DFT results

1. h-BN, (B_N–Be_B) defect complex, at the measured lattice, charge 0, spin 1/2, about Cs symmetry, nucleus: N with 3 B at 1.44 to 1.45 Å, 3.33 Å from the atom with the most spin, mean of 2 alike: DD-PBE0 on HSE06 geometries ¹⁴N isotropic hyperfine coupling constant 2.41 MHz, ¹⁴N anisotropic hyperfine constant b (A∥ = a + 2b) 0.80 MHz, ¹⁴N quadrupole coupling constant e²qQ/h -0.10 MHz, spin density integrated over the atom's Voronoi cell 0.015 electrons
2. aqueous-phase scission of the hafnium–oxygen bond in Hf(OH)3-OHf(OH)3 (a molecular model for HfO2) by the F⁻ ion, 2 additional explicit waters, etchant concentration 1 mol/L, via initial coordination of the entering group to the metal: PBE0-D3(BJ)/SMD//B3LYP-D4 (remark: this method missed its lab check; includes the metal's uptake of water; the metal may hold too few waters; forms with a further bridge, which can be much lower, were left out) ΔG of the reactant complex vs. separated reactants (25 °C) -34.3 kJ/mol, relative Gibbs energy of TS1 (Hf-F formation, 25 °C, separated reactants taken as zero) -13.3 kJ/mol, Gibbs energy change at 25 °C from the separated reactants to the first intermediate (bond uncleaved, metal bearing a new group other than water) -84.6 kJ/mol, Gibbs free energy of the second transition state (H transfer) relative to the separated reactants at 25 °C -37.8 kJ/mol, G(INT2) − G(separated reactants) at 25 °C (bond intact, new non-aqua ligand on the metal) -87.0 kJ/mol, TS3 free energy vs. free reactants (H transfer with Hf-O bond rupture, 25 °C) -39.1 kJ/mol
3. reaction Cu(hfac)2(g) + 5/2 [AlH(CH3)2]3(g) → CuAl(s) + Al(hfac)(CH3)2(g) + 11/2 AlH2(CH3)(g) + 7/2 CH3CCH(g) + 2 CO(g) + 6 HF(g), hfac: hexafluoroacetylacetonate: RPBE//rev-vdW-DF2 (remark: this method missed its lab check, putting depositions too far uphill) reaction energy without zero-point or thermal corrections 10.03 eV, Gibbs free energy of reaction at 200 °C and 1 bar partial pressure of each gas -1.76 eV, Gibbs free energy of reaction at 300 °C and 1 bar partial pressure of each gas -3.94 eV, Gibbs free energy of reaction at 400 °C and 1 bar partial pressure of each gas -6.10 eV
4. substitutional Ga at the Si site 5.4 Å below the Sc-terminated ScSi(010) surface, in the c < a < b setting: BEEF-vdW on rescaled rev-vdW-DF2 geometries (remark: the same calculation in rev-vdW-DF2 missed its lab check on pure metals) ΔE_sub (Ga from GaH3(g) − 3/2 H2(g), Si to Si(s)) -0.89 eV
5. pristine (0001) facet of hexagonal-phase La2O3, surface O atom (bonded to 3 La, and to N of the adsorbate; 0.6 Å above the adsorbate-free surface's top heavy atom) beside reacted NF3 (split into NO (with O from the slab, on La and O) and 3 × F (on La)), at a coverage of 0.83/nm²: r2SCAN on r2SCAN+rVV10 geometries (remark: other products may be lower) O Bader charge (ground state) -0.83 e
6. 4H-SiC [P63mc, #186], (Si_C–N_i) defect complex, 4H polytype, +1 charge state, C1 symmetry: RPBE at r2SCAN's lattice ⟨d(N–Si)⟩ over 3 Si neighbors of the defect N 1.715 Å
7. rutile (TiO2), Re_Ti center: hybrid DFT (HSE06) (remark: spin-orbit coupling matters here, and is left out; less sure for a partly filled d or f shell; a charge may not be stable; the host's gap is unsure) (2+/+) level relative to the valence band maximum 2.30 eV, (2+/+) level's depth below the conduction band minimum 1.11 eV
8. α-cristobalite SiO2(101) with 2.4 OSiMe3 and 2.4 OH per nm², band of the bend of OH bonded to Si (mixed with the Si-O stretch of OH bonded to Si; motion of the slab's own bonds; one mode per cell) at the reacting site before the step O-H* + SiMe3(NMe2) → O-SiMe3* + HNMe2, 1.6 nm² cell: rev-vdW-DF2 (remark: such values missed their lab check in r2SCAN+rVV10; one of several forms of this termination; less sure, as it couples to atoms that were held) harmonic wavenumber 845 cm-1
9. SiO2/Si0.75Ge0.25(001) stack with the Si0.75Ge0.25 coherently strained to silicon, Si atom (bonded to 3 Si at 2.35 to 2.43 Å; 2.0 Å from the defect's centre; 6.6 Å into the Si0.75Ge0.25 from the interface) at a Ge vacancy (charge -1; spin moment 1 μB; 7.7 Å into the Si0.75Ge0.25 from the interface) in a stack: r2SCAN ΔSCF on HSE06 geometries (remark: atoms' shifts narrowly missed their lab check; one small model of the interface; the alloy is an ordered stand-in; the mean of any spin-split line; the frozen core made Si's shifts 12% too large in test molecules) Si 2p XPS chemical shift relative to the average binding energy inside defect-free Si0.75Ge0.25 -0.64 eV
10. water attack that cleaves the Ti–N bond of the oxidized titanium nitride surface model TiF3-NH2 in an aqueous medium, hydrolysis pathway, in pure water, 3 extra water molecules treated explicitly: ωB97M-V/SMD//B3LYP-D4 (remark: this method missed its lab check; includes the metal's uptake of water; the metal may hold too few waters) ΔG of the reactant complex vs. separated reactants (25 °C) -106.2 kJ/mol, transition-state Gibbs energy with respect to the separated reactants (Ti–N scission, 25 °C) -55.9 kJ/mol, Gibbs free energy of the product complex relative to the separated reactants at 25 °C -105.3 kJ/mol
11. InGaZnO4 (amorphous, quench rate = 3 K/ps), O atom (bonded to 1 In, 1 Ga and 1 Zn; 2.92 Å from the defect) at an O vacancy holding one H (charge +1; as H on metal; the missing O was bonded to 1 In, 1 Ga and 1 Zn; nearest metals Zn at 1.8 Å, In at 2.0 Å, Ga at 2.5 Å, Ga at 3.3 Å and In at 3.7 Å): DFT (r2SCAN) (remark: such values missed their lab check; a learned potential made the glass; the sign means little, as η is near 1) oxygen-17 quadrupolar coupling C_Q 3.50 MHz, quadrupolar asymmetry parameter ηQ 0.93
12. amorphous indium zinc oxide with an atomic In:Zn ratio of 1:2, O atom (bonded to 1 In and 3 Zn; 2.54 Å from the defect) at interstitial H (charge -1; as H on metal; nearest metals In at 1.9 Å, Zn at 2.0 Å, In at 2.2 Å, In at 3.2 Å and In at 3.2 Å): LAK on r2SCAN geometries (remark: such values missed their lab check; a learned potential made the glass; usually not the lowest form at this charge) oxygen-17 quadrupolar coupling C_Q -2.71 MHz
13. zinc-blende GaAs, (Cu_Ga–N_As) defect complex, charge -2, C3v symmetry, atom: the defect's N, with 3 Ga and 1 Cu as neighbours: DFT (r2SCAN) largest wavenumber from the one-atom partial Hessian (rest of the lattice frozen) 509 cm-1, ν̃_E (intermediate-stiffness axis, all other atoms fixed) 509 cm-1, Einstein wavenumber along the softest principal axis (all other atoms fixed) 382 cm-1
14. first transition state in the aqueous cleavage of the Si-O bond of SiF3-OTi(OH)3 (a cluster model of a silicate of Ti) by water (helped by H3PO4), 3 further explicit waters, etchant at 1 mol/L, associative path; at this point: Si-O forms: B3LYP-D4/C-PCM length of the Si–O bond to the leaving group 1.592 Å, imaginary-mode frequency νi (magnitude) 174 cm-1, d(Si–O) of the forming bond 2.218 Å, ∠(incoming group···central atom–leaving group) 87 °
15. Pt on Ru's site in amorphous Ru50Ti50, mean over sites: DFT (r2SCAN) (remark: a learned potential made the glass) Pt Bader charge -1.55 e, QTAIM atomic volume of Pt 21.8 Å^3, μ(Pt) 0 Bohr magnetons, shortest Pt–X distance (X = any atom) 2.56 Å
16. Ti [P63/mmc], free-standing 0.67 nm thick (10-11) film, 6 atomic layers, both faces Ti-terminated and cut 0.37 Å above the next layer: DFT (r2SCAN) (remark: magnetic here, unlike the bulk, perhaps spuriously; functionals differ widely on its moments) maximum magnetic moment per atomic site 1.08 Bohr magnetons, minimum local magnetic moment (negative if antiparallel to the largest) -1.08 Bohr magnetons, sum of local magnetic moments per 6-atom cell 0.00 Bohr magnetons
17. WC [P-6m2, #187], N bound to the C vacancy, N coordination: 6 W + 2 C, vacancy E_f included, N ref.: NH3 with H2 evolved, C ref.: pure element: RPBE on rescaled r2SCAN geometries (remark: not checked against measurements) solution energy without ZPE correction 0.26 eV, solution energy E_sol with r²SCAN ZPE -0.15 eV
18. wurtzite GaN [P63mc], B on Ga's site next to a vacancy of Ga, in its lowest form at each charge: DD-r2SCAN (remark: not checked against measurements) charge-state -1 relaxation volume, Fermi level pinned to the valence band edge -9.6 Å^3, defect relaxation volume in charge state -1 at EF = E_CBM -15.7 Å^3, formation energy shift per percent of tensile biaxial (001) strain, q = -1, at EF = EV 206 meV/%, dE_f/dε for uniaxial stress ∥ [100] (ε > 0 in tension, q = -1, EF = E_VBM, min. over orientations) 26 meV/%, maximum strain derivative of the defect formation energy over orientations, uniaxial tension along [100], charge state -1, Fermi level at the VBM 95 meV/%
19. isolated H atom on unsupported monolayer WSe2 (1H phase) with one upper-surface Se vacancy: rev-vdW-DF2 on r2SCAN+rVV10 geometries (remark: r2SCAN+rVV10 missed the one such barrier measured; the highest hop lies on one face, not in the crossing; partly strain, at r2SCAN+rVV10's lattice constant) top-to-bottom penetration barrier from the landing site 2.33 eV, penetration barrier from the lower side, relative to the initially adsorbed state 0.22 eV, transition-state energy for permeation relative to the free atom -0.25 eV, relative energy at the transition state for passing through the sheet (reference ½ H2) 2.17 eV
20. gaseous ScCl2(NEt2)⁺, doublet, cation of: dichloro(diethylamido)scandium: ωB97X-D3(BJ) zero-point energy correction 3.811 eV
21. theta-Al2O3, (Hf_Al–Vac_Al) defect complex, charge -1, spin 1/2, on the Al site with 4 O at a mean 1.77 Å and the Al site with 6 O at a mean 1.93 Å, about Cs symmetry, nucleus: Al with 6 O at 1.80 to 2.08 Å, part of the defect, 6.32 Å from the atom with the most spin: PBEsol on HSE06 geometries (remark: the isotropic part lacks core polarization) isotropic component of the aluminum-27 hyperfine interaction -1.19 MHz, ²⁷Al anisotropic hyperfine constant b (A∥ = a + 2b) 0.07 MHz
22. MoSi2 [I4/mmm], stoichiometric crystal: RPBE + transition-state theory with r2SCAN vibrations (remark: the same calculation in r2SCAN missed its lab check on diffusion in compounds; may not be converged with the cell's size; a lower path may exist) Ea(Df.u., ⊥ c, 300 °C) for net transport of whole formula units, non-tracer 6.32 eV, log10 of the mass-transport (not tracer) diffusion coefficient of whole formula units in cm²/s at 100 °C in the basal plane -83.7, log10 of the mass-transport (not tracer) diffusion coefficient of whole formula units in cm²/s at 300 °C in the basal plane -53.9, log10 of the mass-transport (not tracer) diffusion coefficient of whole formula units in cm²/s at 400 °C in the basal plane -45.7
23. monoclinic (P21/c) Hf0.5Zr0.5O2 with Zn on 3.12% of the cation sites and W on 3.12% of the cation sites, stress-free, one quasi-random Hf15Zr15ZnWO64 cell: r2SCAN+rVV10 (remark: not checked against measurements) one third of the trace of the optical dielectric tensor 4.81
24. (001)-oriented polar orthorhombic Hf0.5Zr0.5O2 (space group Pca2_1) between short-circuited (110)-oriented molybdenum electrodes, 8-cation-layer ordered-alloy film, bcc-Mo electrodes strained to the film lattice, monodomain, sharp interfaces, P relative to cubic fluorite, topmost cation layer fully substituted with Sc, 1/2 O vacancies at the top interface per cation in that layer, P pointing away from the top electrode: r2SCAN+rVV10 (remark: not checked against measurements) ΔΦBn (top interface, vs. stoichiometric interface) 0.97 eV